compound & symmetry & theory & CIELAB lightness L* & a* & CIELAB b* & CIELAB chroma C* \\
\hline
RuIrSi$_2$ & Cm, No. 8 & r2SCAN meta-GGA & 71 & 2 & -6 & 6 \\
PtCu$_2$Zn$_8$ & Imm2, No. 44 & r2SCAN meta-GGA & 83 & -1 & 0.00 & 1 \\
NbCoRu & P6$_3$/mmc, No. 194 & r2SCAN meta-GGA & 83 & 1 & 3 & 3 \\
Ti$_4$Nb$_4$Mo & I4/mmm, No. 139 & r2SCAN meta-GGA & 80 & 1 & 2 & 2 \\
Zr$_6$AuIn & P4/mmm, No. 123 & r2SCAN meta-GGA & 82 & 0.00 & 8 & 8 \\
La$_2$AuIn$_7$ & P4mm, No. 99 & r2SCAN meta-GGA & 83 & 0.00 & 0.00 & 0.00 \\
Sn$_3$TeS$_2$ & Immm, No. 71 & r2SCAN+rVV10 & 82 & 0.00 & -2 & 2 \\
SrPdIn6 & P4/mmm & r2SCAN meta-GGA & 84 & 1 & -1 & 1 \\